At the r2SCAN+DMFT at 600 K with no U on the anions level, AlVWO6 (aluminum vanadium tungsten oxide) (P4_2nm) (double counting: following, bands: r2scan, kelvin: 600, wavelength: 633) shows a 633 nm optical reflectivity within DMFT of 18 %, an absorption coefficient at a wavelength of 633 nm from dynamical mean-field theory of 3.9 per μm, a DMFT absorption onset (α = 5 μm⁻¹) in the insulating state of 2.3 eV and an α_sol (200 nm film, DMFT) of 45 %.

According to r2SCAN+DMFT at 600 K with no U on the anions, NbV3O6 (niobium vanadium oxide) (R3) (double counting: following, bands: r2scan, kelvin: 600, wavelength: 633) has a 633 nm optical reflectivity within DMFT of 23 %, an absorption coefficient at a wavelength of 633 nm from dynamical mean-field theory of 15.2 per μm, a DMFT absorption onset (α = 5 μm⁻¹) in the insulating state of 1.1 eV and a DMFT solar absorptance of an insulating film 200 nm thick of 81 %.

According to r2SCAN+DMFT at 600 K with no U on the anions, Cu3CrS3 (copper chromium sulfide) (R-3) (double counting: following, bands: r2scan, kelvin: 600, wavelength: 633) has a 633 nm optical reflectivity within DMFT of 41 %, an absorption coefficient at a wavelength of 633 nm from dynamical mean-field theory of 40.0 per μm, a DMFT absorption onset (α = 5 μm⁻¹) in the insulating state of 1.0 eV and a DMFT solar absorptance of an insulating film 200 nm thick of 86 %.